Relaxed structures from a DFT study of Si on Sb's site at the Sb core of the 90° Shockley partial in GaSb (F-43m)

They can include metastable forms and reference structures, such as a clean host or a free molecule. Learned potentials proposed many of the starting structures, and made any amorphous part.

The defect in the dipole's cell (Ga288Sb287Si, charge +1), relaxed in r2SCAN:
576
Lattice="21.2393 -21.3152 0.0118 23.7565 21.3152 -0.032 0 0 17.3492" pbc="T T T"
Sb 22.113 -18.206 0.012
Ga 24.592 -17.309 0.012
Sb 24.481 -14.651 0.007
Sb 16.964 -14.642 0.008
Ga 19.472 -13.752 0.011
Ga 26.949 -13.718 0.002
Sb 11.881 -11.102 0.018
Sb 19.439 -11.088 0.007
Sb 26.916 -11.076 -0.001
Ga 21.947 -10.206 0.004
Sb 29.427 -7.563 -0.007
Sb 21.984 -7.544 0.005
Ga 24.492 -6.655 0
Ga 31.918 -6.696 0.013
Ga 9.309 -6.623 0.015
Ga 16.981 -6.647 -0.001
Sb 9.216 -3.954 0.017
Sb 24.618 -3.993 0
Sb 31.968 -4.049 0.005
Ga 4.149 -3.105 0.018
Ga 19.657 -3.109 -0.001
Sb 20.017 -0.459 -0.001
Ga 1.221 0.449 0.031
Sb 22.865 3.103 -0.006
Sb 38.336 3.055 -0.004
Sb 15.525 3.231 -0.001
Ga 33.086 3.886 0.043
Ga 25.392 4.005 -0.01
Ga 40.829 4.012 -0.014
Ga 18.003 4.055 -0.001
Sb 33.102 6.586 0.016
Sb 18.072 6.69 0.005
Sb 25.509 6.665 -0.004
Ga 28.033 7.541 -0.003
Ga 35.626 7.515 -0.011
Ga 20.558 7.563 -0.004
Sb 13.123 10.182 -0.017
Sb 20.578 10.211 0.002
Sb 28.069 10.208 -0.003
Ga 15.607 11.057 0.022
Ga 23.067 11.106 -0.008
Ga 30.586 11.094 0.01
Sb 23.024 13.765 -0.01
Sb 30.559 13.767 -0.005
Ga 18.05 14.575 -0.016
Ga 25.519 14.654 -0.012
Sb 25.406 17.315 -0.019
Ga 20.39 18.181 -0.021
Sb 3.765 -0.447 0.097
Ga 8.596 0.432 0.079
Sb 15.573 13.695 0.058
Ga 34.469 -3.255 0.187
Ga 14.954 0.669 0.333
Sb 34.971 -0.668 0.628
Ga 12.663 0.659 1.337
Sb 37.599 -0.657 1.897
Sb 13.231 -3.861 2.004
Sb 11.879 3.15 2.025
Sb 30.625 -11.1 2.145
Ga 13.174 -6.553 2.095
Ga 15.859 -3.047 2.141
Sb 31.109 -0.502 2.101
Sb 23.743 -0.445 2.144
Ga 26.301 0.453 2.077
Ga 42.492 0.466 2.132
Sb 26.648 3.101 2.147
Ga 29.223 3.953 2.147
Ga 7.031 4.055 2.121
Ga 14.294 4.142 2.132
Ga 9.417 7.587 2.1
Sb 21.644 17.291 2.147
Ga 24.116 18.192 2.146
Sb 18.376 -18.196 2.175
Ga 20.867 -17.296 2.18
Sb 20.742 -14.642 2.176
Sb 28.185 -14.621 2.152
Ga 15.649 -13.799 2.177
Ga 23.235 -13.757 2.172
Sb 15.648 -11.108 2.17
Sb 23.195 -11.099 2.169
Ga 33.126 -10.285 2.159
Ga 10.624 -10.168 2.191
Ga 18.17 -10.209 2.178
Ga 25.685 -10.203 2.17
Sb 33.112 -7.66 2.163
Sb 25.714 -7.55 2.168
Sb 10.636 -7.468 2.179
Sb 18.211 -7.534 2.184
Ga 20.738 -6.658 2.175
Ga 28.209 -6.673 2.159
Sb 5.455 -3.969 2.195
Sb 20.869 -3.993 2.182
Sb 28.307 -4.017 2.159
Ga 37.992 -3.269 2.162
Ga 30.805 -3.159 2.18
Ga 23.398 -3.095 2.164
Ga 7.966 -3.025 2.228
Sb 16.415 -0.429 2.242
Ga 18.909 0.447 2.201
Ga 5.077 0.457 2.247
Sb 4.591 3.102 2.17
Sb 19.157 3.104 2.171
Ga 36.925 3.85 2.162
Ga 21.655 3.997 2.166
Sb 29.304 6.632 2.156
Sb 36.881 6.563 2.153
Sb 21.771 6.656 2.166
Sb 14.353 6.754 2.17
Ga 31.848 7.493 2.198
Ga 16.85 7.562 2.173
Ga 24.271 7.557 2.165
Sb 16.851 10.198 2.187
Sb 24.309 10.219 2.165
Sb 31.872 10.192 2.175
Ga 19.332 11.086 2.17
Ga 26.816 11.11 2.163
Sb 19.287 13.734 2.168
Sb 26.79 13.777 2.16
Ga 21.763 14.635 2.159
Ga 29.3 14.677 2.167
Sb 23.761 20.852 2.154
Ga 35.587 -6.81 2.276
Sb 34.287 2.996 2.282
Sb 35.55 -4.182 2.379
Sb 7.667 -0.361 2.412
Ga 33.564 0.419 2.589
Sb 12.673 -0.379 3.87
Ga 12.076 -2.977 4.225
Sb 41.208 -0.466 4.243
Ga 29.88 0.44 4.226
Ga 38.622 0.443 4.19
Ga 10.677 4.101 4.224
Sb 22.119 -18.203 4.348
Ga 24.598 -17.305 4.35
Sb 16.962 -14.654 4.341
Sb 24.473 -14.654 4.342
Ga 19.472 -13.763 4.342
Ga 26.954 -13.768 4.336
Sb 19.441 -11.1 4.34
Sb 26.902 -11.121 4.334
Ga 29.386 -10.253 4.32
Ga 14.391 -10.162 4.328
Ga 21.949 -10.216 4.338
Sb 21.987 -7.555 4.337
Sb 29.381 -7.62 4.328
Sb 14.411 -7.467 4.302
Ga 31.883 -6.849 4.333
Ga 24.489 -6.657 4.334
Sb 31.881 -4.233 4.331
Sb 24.613 -4 4.33
Ga 4.115 -3.119 4.35
Ga 19.624 -3.086 4.346
Ga 27.12 -3.11 4.325
Sb 3.75 -0.458 4.35
Sb 27.39 -0.455 4.297
Ga 1.239 0.458 4.324
Sb 15.445 3.102 4.277
Sb 22.88 3.103 4.331
Sb 38.309 3.091 4.318
Sb 8.203 3.224 4.322
Ga 17.931 3.986 4.332
Ga 25.409 4 4.32
Ga 40.831 3.999 4.305
Sb 18.04 6.643 4.342
Sb 10.654 6.732 4.255
Sb 25.525 6.666 4.326
Ga 20.532 7.53 4.332
Ga 35.628 7.501 4.333
Ga 13.13 7.597 4.337
Ga 28.05 7.552 4.323
Sb 13.117 10.22 4.341
Sb 20.563 10.184 4.333
Sb 28.094 10.228 4.326
Ga 23.051 11.09 4.333
Ga 30.618 11.134 4.336
Sb 23.011 13.75 4.329
Sb 30.624 13.827 4.327
Ga 18.05 14.597 4.345
Ga 25.505 14.639 4.325
Sb 25.382 17.299 4.317
Ga 20.401 18.198 4.313
Sb 11.881 -11.111 4.353
Ga 16.957 -6.61 4.35
Ga 9.39 -6.505 4.356
Sb 39.207 -4.069 4.358
Sb 17.05 -3.935 4.36
Sb 9.413 -3.791 4.358
Sb 20 -0.438 4.419
Ga 15.158 0.429 4.391
Ga 22.554 0.45 4.353
Sb 30.442 3.056 4.351
Sb 33.094 6.585 4.403
Ga 15.62 11.034 4.368
Sb 15.597 13.661 4.41
Ga 33.065 3.886 4.461
Ga 34.29 -3.288 4.551
Ga 8.785 0.656 4.681
Sb 33.805 -0.693 5.067
Ga 11.07 0.645 5.69
Sb 31.151 -0.674 6.254
Sb 37.649 -0.51 6.436
Ga 42.481 0.454 6.413
Sb 11.826 3.135 6.373
Ga 9.427 7.574 6.443
Sb 18.35 -18.206 6.513
Ga 20.848 -17.309 6.516
Sb 20.731 -14.651 6.516
Sb 28.183 -14.612 6.521
Ga 23.227 -13.769 6.514
Ga 15.696 -13.748 6.51
Sb 15.67 -11.074 6.494
Sb 23.184 -11.11 6.511
Sb 30.629 -11.104 6.487
Ga 33.118 -10.252 6.521
Ga 10.625 -10.174 6.522
Ga 18.19 -10.199 6.507
Ga 25.675 -10.22 6.501
Sb 25.696 -7.57 6.504
Sb 33.107 -7.626 6.531
Sb 10.636 -7.475 6.521
Sb 18.228 -7.534 6.502
Ga 20.751 -6.658 6.504
Ga 28.19 -6.711 6.501
Ga 13.169 -6.556 6.491
Sb 28.256 -4.068 6.503
Sb 5.429 -4.001 6.508
Sb 20.882 -3.998 6.5
Sb 13.219 -3.862 6.478
Ga 30.749 -3.276 6.485
Ga 37.955 -3.174 6.511
Ga 7.928 -3.05 6.505
Ga 23.409 -3.101 6.501
Sb 23.764 -0.453 6.514
Ga 26.278 0.471 6.497
Sb 4.59 3.116 6.508
Sb 19.134 3.092 6.505
Sb 26.629 3.116 6.502
Ga 14.311 4.003 6.463
Ga 21.647 3.984 6.495
Ga 29.183 3.994 6.497
Ga 37.033 3.98 6.528
Ga 7.043 4.067 6.518
Sb 21.765 6.647 6.5
Sb 14.333 6.653 6.485
Sb 29.289 6.661 6.504
Sb 36.945 6.651 6.502
Ga 16.82 7.528 6.512
Ga 24.27 7.542 6.494
Ga 31.827 7.53 6.545
Sb 16.841 10.172 6.537
Sb 24.306 10.206 6.498
Sb 31.864 10.216 6.515
Ga 19.328 11.057 6.502
Ga 26.814 11.091 6.495
Sb 19.296 13.705 6.499
Sb 26.779 13.757 6.491
Ga 21.762 14.641 6.495
Ga 29.286 14.65 6.489
Sb 21.648 17.302 6.488
Ga 24.123 18.203 6.486
Sb 23.792 20.868 6.46
Ga 35.594 -6.796 6.586
Ga 15.814 -3.009 6.552
Sb 7.334 -0.433 6.612
Ga 18.685 0.449 6.579
Ga 4.853 0.454 6.554
Sb 34.515 3.05 6.64
Sb 35.557 -4.167 6.667
Sb 16.081 -0.349 6.734
Ga 35.22 0.474 6.985
Sb 11.066 -0.412 8.204
Ga 38.896 0.433 8.548
Sb 14.444 -7.516 8.639
Ga 11.721 -3.008 8.552
Sb 27.574 -0.46 8.598
Sb 41.38 -0.469 8.621
Ga 30.173 0.434 8.561
Sb 30.484 3.081 8.639
Ga 10.691 4.084 8.558
Sb 10.646 6.713 8.611
Ga 13.135 7.554 8.65
Sb 22.113 -18.206 8.686
Ga 24.592 -17.309 8.686
Sb 24.481 -14.651 8.682
Sb 16.966 -14.64 8.685
Ga 19.474 -13.752 8.687
Ga 26.95 -13.718 8.676
Sb 11.881 -11.101 8.695
Sb 19.439 -11.087 8.683
Sb 26.917 -11.075 8.674
Ga 14.402 -10.196 8.668
Ga 21.947 -10.206 8.679
Ga 29.411 -10.207 8.655
Sb 29.428 -7.562 8.67
Sb 21.983 -7.544 8.68
Ga 24.491 -6.656 8.676
Ga 31.92 -6.694 8.692
Ga 9.309 -6.623 8.69
Ga 16.981 -6.647 8.674
Sb 39.195 -4.103 8.66
Sb 9.216 -3.954 8.691
Sb 17.107 -3.983 8.668
Sb 24.615 -3.994 8.676
Sb 31.972 -4.045 8.698
Ga 4.149 -3.105 8.691
Ga 19.658 -3.108 8.674
Ga 27.127 -3.098 8.671
Sb 20.019 -0.459 8.675
Ga 1.223 0.449 8.703
Ga 22.535 0.453 8.659
Sb 8.267 3.11 8.658
Sb 22.865 3.103 8.67
Sb 38.337 3.059 8.686
Sb 15.525 3.23 8.673
Ga 25.392 4.005 8.669
Ga 40.833 4.013 8.665
Ga 18.003 4.054 8.673
Sb 33.102 6.586 8.704
Sb 18.073 6.689 8.68
Sb 25.509 6.665 8.671
Ga 28.032 7.541 8.675
Ga 35.626 7.516 8.672
Ga 20.559 7.563 8.67
Sb 13.124 10.182 8.659
Sb 20.579 10.211 8.675
Sb 28.069 10.209 8.671
Ga 15.607 11.058 8.706
Ga 23.067 11.106 8.666
Ga 30.586 11.095 8.684
Sb 23.025 13.765 8.664
Sb 30.559 13.768 8.668
Ga 18.051 14.573 8.659
Ga 25.519 14.654 8.661
Sb 25.407 17.315 8.654
Ga 20.393 18.179 8.66
Sb 3.766 -0.447 8.769
Ga 8.596 0.432 8.753
Ga 33.09 3.884 8.768
Sb 15.573 13.698 8.756
Ga 34.474 -3.24 8.891
Ga 14.955 0.669 9.007
Sb 34.953 -0.657 9.439
Ga 12.663 0.659 10.01
Sb 37.626 -0.666 10.585
Sb 13.231 -3.86 10.679
Sb 11.879 3.15 10.699
Sb 28.185 -14.62 10.827
Ga 23.236 -13.756 10.847
Sb 15.648 -11.109 10.845
Sb 23.195 -11.099 10.844
Sb 30.627 -11.097 10.821
Ga 33.128 -10.282 10.834
Ga 25.685 -10.203 10.846
Sb 33.115 -7.657 10.84
Sb 25.714 -7.551 10.844
Ga 28.209 -6.672 10.836
Ga 13.174 -6.552 10.769
Sb 28.307 -4.019 10.837
Ga 37.974 -3.285 10.846
Ga 23.398 -3.095 10.842
Ga 15.859 -3.047 10.816
Sb 31.159 -0.51 10.804
Sb 23.744 -0.445 10.825
Ga 26.301 0.453 10.772
Ga 42.505 0.468 10.812
Sb 4.592 3.103 10.844
Sb 19.157 3.103 10.845
Sb 26.649 3.103 10.825
Ga 21.655 3.998 10.841
Ga 29.223 3.957 10.838
Ga 7.032 4.056 10.795
Ga 14.294 4.141 10.806
Sb 29.302 6.636 10.835
Sb 36.881 6.559 10.832
Sb 21.771 6.656 10.84
Sb 14.353 6.753 10.844
Ga 9.418 7.589 10.776
Ga 16.851 7.56 10.849
Ga 24.271 7.558 10.839
Sb 24.31 10.22 10.839
Ga 19.334 11.085 10.844
Ga 26.816 11.111 10.838
Sb 19.289 13.732 10.844
Sb 26.79 13.778 10.834
Ga 21.765 14.634 10.834
Ga 29.3 14.678 10.84
Sb 21.648 17.289 10.825
Ga 24.12 18.192 10.821
Sb 23.77 20.852 10.829
Sb 18.379 -18.195 10.852
Ga 20.869 -17.295 10.856
Sb 20.743 -14.641 10.851
Ga 15.647 -13.8 10.854
Ga 10.624 -10.166 10.867
Ga 18.169 -10.21 10.854
Sb 10.636 -7.466 10.854
Sb 18.211 -7.534 10.86
Ga 20.738 -6.658 10.851
Sb 5.455 -3.969 10.868
Sb 20.869 -3.993 10.857
Ga 30.8 -3.155 10.875
Ga 7.966 -3.025 10.902
Sb 16.415 -0.429 10.916
Ga 18.908 0.446 10.875
Ga 5.077 0.457 10.921
Ga 36.906 3.844 10.851
Ga 31.845 7.502 10.878
Sb 16.853 10.195 10.865
Sb 31.87 10.199 10.85
Ga 35.578 -6.772 10.965
Sb 34.288 2.947 10.986
Sb 35.516 -4.14 11.116
Sb 7.667 -0.361 11.086
Ga 33.604 0.354 11.529
Sb 12.672 -0.378 12.544
Ga 12.076 -2.977 12.9
Sb 41.219 -0.467 12.918
Ga 29.915 0.416 12.924
Ga 38.639 0.435 12.87
Ga 10.677 4.101 12.899
Sb 10.654 6.732 12.93
Sb 22.121 -18.203 13.024
Ga 24.6 -17.304 13.025
Sb 16.962 -14.655 13.016
Sb 24.475 -14.653 13.017
Ga 19.471 -13.763 13.017
Ga 26.956 -13.765 13.011
Sb 11.882 -11.11 13.028
Sb 19.442 -11.1 13.015
Sb 26.906 -11.117 13.009
Ga 14.39 -10.162 13.003
Ga 21.949 -10.216 13.013
Ga 29.389 -10.244 12.995
Sb 21.988 -7.554 13.012
Sb 29.389 -7.611 13.003
Sb 14.411 -7.466 12.977
Ga 31.89 -6.83 13.007
Ga 24.49 -6.656 13.009
Ga 16.956 -6.609 13.025
Ga 9.39 -6.503 13.031
Sb 31.915 -4.219 13.004
Sb 39.208 -4.074 13.035
Sb 24.615 -3.999 13.006
Sb 17.05 -3.935 13.035
Sb 9.412 -3.79 13.032
Ga 4.117 -3.119 13.025
Ga 19.623 -3.086 13.022
Ga 27.121 -3.108 13.003
Sb 3.753 -0.458 13.026
Sb 27.413 -0.456 12.979
Ga 1.242 0.458 13.002
Ga 22.55 0.451 13.03
Sb 30.453 3.047 13.027
Sb 15.444 3.101 12.952
Sb 22.879 3.103 13.006
Sb 38.312 3.083 12.993
Sb 8.203 3.224 12.997
Ga 17.931 3.984 13.007
Ga 25.407 4.001 12.996
Ga 40.829 3.999 12.981
Sb 18.041 6.64 13.016
Sb 25.524 6.668 13.001
Ga 20.532 7.53 13.007
Ga 35.625 7.503 13.007
Ga 13.13 7.597 13.011
Ga 28.048 7.556 12.999
Sb 13.117 10.22 13.015
Sb 20.564 10.184 13.008
Sb 28.093 10.232 13.001
Ga 15.619 11.038 13.041
Ga 23.052 11.09 13.008
Ga 30.616 11.14 13.01
Sb 23.013 13.749 13.004
Sb 30.623 13.831 13.002
Ga 18.051 14.596 13.021
Ga 25.506 14.639 13
Sb 25.384 17.299 12.992
Ga 20.401 18.196 12.988
Sb 19.997 -0.438 13.095
Ga 15.157 0.429 13.066
Ga 33.074 3.896 13.14
Sb 33.091 6.591 13.075
Sb 15.595 13.666 13.082
Ga 34.248 -3.066 13.256
Ga 8.784 0.656 13.355
Si 33.756 -0.716 13.757
Ga 11.07 0.644 14.365
Sb 31.305 -0.669 14.886
Sb 11.826 3.134 15.048
Ga 30.762 -3.244 15.135
Sb 37.623 -0.513 15.09
Ga 42.483 0.453 15.089
Ga 14.311 4.002 15.137
Ga 9.427 7.575 15.118
Sb 23.793 20.868 15.137
Sb 18.352 -18.207 15.186
Ga 20.849 -17.309 15.191
Sb 20.732 -14.65 15.19
Sb 28.183 -14.612 15.196
Ga 15.689 -13.753 15.183
Ga 23.228 -13.767 15.188
Sb 15.668 -11.079 15.168
Sb 23.187 -11.108 15.185
Sb 30.629 -11.103 15.16
Ga 33.118 -10.25 15.195
Ga 10.624 -10.172 15.196
Ga 18.187 -10.201 15.181
Ga 25.677 -10.216 15.175
Sb 25.702 -7.565 15.178
Sb 33.108 -7.625 15.202
Sb 10.636 -7.474 15.196
Sb 18.227 -7.535 15.176
Ga 35.586 -6.771 15.246
Ga 20.751 -6.659 15.179
Ga 28.197 -6.699 15.173
Ga 13.169 -6.556 15.166
Sb 28.273 -4.055 15.176
Sb 5.429 -4.001 15.185
Sb 20.881 -3.998 15.175
Sb 13.219 -3.862 15.153
Ga 37.942 -3.17 15.176
Ga 7.929 -3.05 15.181
Ga 23.409 -3.101 15.176
Ga 15.813 -3.009 15.227
Sb 23.764 -0.453 15.187
Ga 4.853 0.454 15.231
Ga 26.278 0.468 15.166
Sb 4.591 3.117 15.184
Sb 19.133 3.092 15.18
Sb 26.63 3.115 15.174
Ga 21.645 3.984 15.17
Ga 29.185 3.993 15.16
Ga 37.009 3.961 15.193
Ga 7.043 4.067 15.193
Sb 21.765 6.648 15.176
Sb 36.939 6.637 15.172
Sb 14.333 6.653 15.16
Sb 29.289 6.661 15.176
Ga 16.82 7.526 15.185
Ga 24.269 7.543 15.169
Ga 31.824 7.538 15.213
Sb 16.842 10.169 15.207
Sb 24.306 10.206 15.173
Sb 31.862 10.222 15.189
Ga 19.329 11.057 15.177
Ga 26.813 11.093 15.17
Sb 19.297 13.704 15.174
Sb 26.779 13.758 15.167
Ga 21.763 14.641 15.17
Ga 29.286 14.651 15.165
Sb 21.65 17.301 15.161
Ga 24.125 18.203 15.161
Sb 35.532 -4.142 15.295
Sb 7.335 -0.433 15.287
Ga 18.682 0.449 15.254
Sb 34.508 2.998 15.287
Sb 16.079 -0.349 15.409
Ga 35.106 0.356 15.433
Sb 11.066 -0.412 16.879
Ga 11.721 -3.008 17.227
Ga 30.197 0.416 17.15
Ga 38.872 0.426 17.201
Ga 10.692 4.084 17.233
Ga 14.401 -10.197 17.341
Ga 29.41 -10.208 17.329
Sb 14.444 -7.516 17.313
Sb 39.193 -4.1 17.321
Sb 17.106 -3.984 17.343
Ga 27.13 -3.094 17.337
Sb 27.587 -0.458 17.26
Sb 41.364 -0.469 17.29
Ga 22.532 0.454 17.329
Sb 8.267 3.11 17.333
Sb 30.485 3.07 17.298
Sb 10.646 6.712 17.285
Ga 13.134 7.553 17.324
